Simulation summary

V₂Ni₈AlGa (P1̄); PET-OMat-S (machine-learned potential); K0 183 GPa